Calculated properties

r2SCAN+rVV10 run on α-cristobalite SiO2(101) slab bearing 4.9 single silanols (≡Si-OH) per square nanometer of surface, band of the Si-O stretch of OH bonded to Si (the higher in wavenumber of 2 such; one mode per cell) at the reacting site before the step Al-O-H* + Hf(NMe2)4 → Al-O-Hf(NMe2)3* + HNMe2 (earlier: AlMe3 monomer binds at O-H and loses Me as CH4, then H2O replaces the grafted group's Me with OH, releasing CH4 (twice)), cell area 1.6 nm² finished: average bond length for the stretching mode = 1.610 Å, longitudinal Cartesian force constant between the bonded atoms = 29.0 eV/Å²